First-principles data

compound; symmetry; system; method; remark; result
ferroelectric orthorhombic zirconia; -; O-site Cl, site 4a, local environment Zr: 3, O: 1, mean bond length at the site 2.23 Å; DD-RSH-CAM; "the carriers may be the host's own; a further charge may be stable; this method missed its lab check"; "maximum stable charge state, q_max 1 e; minimum stable charge state -1 e"
HfZrO4 (HZO); Cmmm, No. 65; Na interstitial defect; r2SCAN with HSE06 band edges; "the carriers may be the host's own; a lower state may be missing; a further charge may be stable"; "maximum stable charge state, q_max 1 e; minimum stable charge state 0.00 e"
zircon-type ZrSiO4; -; Si-site P; DFT-HSE06; this method missed its lab check; maximum stable charge state, q_max 1 e
Ge1 Si3; P-4m2, No. 115; Ge-site Pt, atomically ordered alloy; DFT-HSE06; this method missed its lab check; maximum stable charge state, q_max 1 e
cubic yttrium oxide; Ia-3, No. 206; As interstitial defect; DFT-HSE06; "a lower state may be missing; this method missed its lab check"; "maximum stable charge state, q_max 5 e; minimum stable charge state -3 e"
Al7 Ga1 N8; Cm, No. 8; Mo interstitial defect, atomically ordered alloy; DD-RSH-CAM; "a lower state may be missing; the guest may have taken a host atom's site; a further charge may be stable; this method missed its lab check"; maximum stable charge state, q_max 5 e
α-silicon nitride; P31c, No. 159; P interstitial defect; r2SCAN with HSE06 band edges; "a lower state may be missing; a further charge may be stable"; "maximum stable charge state, q_max 3 e; minimum stable charge state -3 e"
anatase titanium dioxide; I41/amd, No. 141; Ti-site Sb; DFT-HSE06; this method missed its lab check; "maximum stable charge state, q_max 1 e; minimum stable charge state 0.00 e"
cubic indium oxide; -; In-site Mo, 24d Wyckoff site with 6 oxygen neighbors, average site–O distance 2.19 Å; DFT-HSE06; "a lower state may be missing; a further charge may be stable"; "maximum stable charge state, q_max 3 e; minimum stable charge state 0.00 e"
romarchite (tin monoxide); -; Sn-site P; DD-RSH-CAM; this method missed its lab check; "maximum stable charge state, q_max 1 e; minimum stable charge state 0.00 e"
InAs (indium arsenide); -; In-site Zn; r2SCAN+rVV10 with HSE06 band edges; this method missed its lab check; "maximum stable charge state, q_max 0.00 e; minimum stable charge state -1 e"
ZnTe (zinc telluride); -; Zn-site Li; DFT-HSE06; not checked against measurements; "maximum stable charge state, q_max 0.00 e; minimum stable charge state -1 e"